crystal & case & functional & remark & lower limit of log10 of the uptake rate on TiN(100) over that on SiO2 (150 °C) & lower limit of log10 of the uptake rate on TiN(100) over that on SiO2 (250 °C) & lower limit of log10 of the uptake rate on TiN(100) over that on SiO2 (350 °C) & upper limit of log10 of the uptake rate on TiN(100) over that on SiO2 (150 °C) & upper limit of log10 of the uptake rate on TiN(100) over that on SiO2 (250 °C) & upper limit of log10 of the uptake rate on TiN(100) over that on SiO2 (350 °C) \\
\hline
bare TiN(100) versus amorphous SiO2 with 4.1 OH per nm² & initial uptake of bis(cyclopentadienyl)dimethylhafnium with no inhibitor, precursor at 10 Pa & transition-state theory on optB88-vdW//r²SCAN+rVV10 (no better than guessing on published processes) & r2SCAN+rVV10 missed its lab check on sticking probabilities; first steps on ideal surfaces, not a film's selectivity; one patch of a glass that a learned potential made; the limits are for a further step that takes 1 s or no time; the slab has a lower form; this approach missed its lab check on selectivity & -10.1 & -9.5 & -10.5 & -7.1 & -6.8 & -6.6 \\